Computed values

Within rev-vdW-DF2, Ir(acac)2 on Ir(211) (acac: acetylacetonate) is found to have a sum of net atomic Bader charges over the adsorbate of -0.46 e, a ΔWF on adsorption, 1.82 nm² per adsorbate of -1.02 eV and a highest harmonic wavenumber of the adsorbate of 3058 cm-1.

Within HSE06-D3(BJ)//r2SCAN+rVV10, (cyclopentadienyl)indium adsorbed on a-Al2O3 slab with 7.2 surface OH per nm² (supercell area of 1.11 nm²) (remark: not checked against measurements; one patch of a glass that a learned potential made; the adsorbed molecule has a nearly broken bond; the slab has a lower form) is found to have an energy of molecular adsorption, with negative values meaning bound of -0.98 eV.